At the RPBE ΔSCF on r2SCAN+rVV10 geometries level, a surface Ti atom (bonded to 8 Si, and to C of the adsorbate; level with the adsorbate-free surface's top heavy atom) beside intact adsorbed W(CO)6 on pristine (001) facet of C54-type TiSi2 (areal coverage of 0.64 per square nanometer) (remark: its lab check passed, but had no case like this; the thin slab distorts; the surface is metastable, as it has a lower form; at best metastable, as a reacted form is lower) shows a titanium 2p3/2 core-electron binding energy shift (ΔCEBE) from the same level in the substrate of 0.47 eV.

At the RPBE ΔSCF on r2SCAN+rVV10 geometries level, a surface Ti atom (bonded to 5 N, and to Si of the adsorbate; level with the adsorbate-free surface's top heavy atom) beside intact adsorbed SiH2I2 on bare TiN(100) (coverage 0.86 per nm²) (remark: its lab check passed, but had no case like this; partly dissociated, with a bond stretched by over 18%) shows a titanium 2p3/2 core-electron binding energy shift (ΔCEBE) from the same level in the substrate of 0.07 eV.